crystal  space group  case  method  result
Cs2PbSnTe4  #121  -  r2SCAN+rVV10  K0 17 GPa
LiAuI3Br  #7  start: r²SCAN  GW (G0W0@r2SCAN)  computed energy gap 1.55 eV
CdClF  #31  -  r²SCAN  total magnetic moment per atom 0.00 μB per atom
Ni4PdPt  #12  -  PBEsol+Gutzwiller  mass enhancement in the Gutzwiller approximation 1.23; γ per f.u. (Gutzwiller) 43.3 mJ/(mol K²); RMS local magnetic moment along one axis on the most magnetic site (Gutzwiller approximation) 1.15 μ_B
Cs2BeCo2Te4  #134  -  r2SCAN+rVV10  average volume per atom 31.6 Å³ per atom
SrAgP  #194  -  GGA-PBE  ρ 5.29 g/cm3; signed distance to the hull of all other phases (positive above) -63 meV atom⁻¹; cohesion energy 3.32 eV per atom
Hf2Nb2N3  #166  no spin  r²SCAN  average volume per atom 12.5 Å³ per atom
GaV2Cl7  #148  -  r2SCAN+rVV10  maximum local moment m_max 2.43 μ_B; magnetization 0.00 T; energy of the lowest non-ferromagnetic order relative to the ferromagnetic state -72 meV per magnetic atom
SrPb3  #166  -  r²SCAN  N(EF) divided by the mean N(E) on the fuller side 0.83; avg. density of states g(E) (fuller side) 0.53 per eV per atom
Cs2Tl3Mg2F9  #139  -  r2SCAN+rVV10  total magnetic moment per atom 0.00 μB per atom
AgMnF3  #70  -  r2SCAN+U  average volume per atom 16.1 Å³ per atom
Co9Ga8Ge2  #166  no spin  r²SCAN  modulus of rigidity (G) 71 GPa; modulus of elasticity 189 GPa
AuBeAl  #216  -  r²SCAN  ρ 8.02 g/cm3; signed distance to the hull of all other phases (positive above) 139 meV atom⁻¹; cohesion energy 3.77 eV per atom; density of states at the Fermi level 0.34 per eV per atom
TiMnPt  #11  -  r²SCAN  heat of formation -0.63 eV per atom
KMgAlP2  #66  -  LAK  total magnetic moment per atom 0.00 μB per atom
EuYCo2O6  Pmc21  -  r²SCAN  maximum local moment m_max 5.99 μ_B; magnetization 0.00 T; energy of the lowest non-ferromagnetic order relative to the ferromagnetic state -6 meV per magnetic atom
MgMn2N2  C2/m  -  r2SCAN+rVV10  maximum local moment m_max 3.04 μ_B; magnetization 0.00 T; absolute value of the spin polarization at EF 0.0 %; energy of the lowest non-ferromagnetic order relative to the ferromagnetic state -1161 meV per magnetic atom
Pb2PdCl6  #14  -  HSE06+D3  computed energy gap 2.99 eV
CsIn5Te8  #82  -  r²SCAN  heat of formation -0.55 eV per atom
NaMn2Cl6  #5  -  r²SCAN  average volume per atom 21.8 Å³ per atom
Ca2LaH7  Immm  -  r²SCAN  average volume per atom 12.4 Å³ per atom
La2Fe2Co12Pt3  #160  -  r²SCAN  average volume per atom 14.0 Å³ per atom
NiMnRh2O6  #146  -  r2SCAN+U  total magnetic moment per atom 0.10 μB per atom
NaAlS2  Pna21  -  GGA-PBE  heat of formation -1.22 eV per atom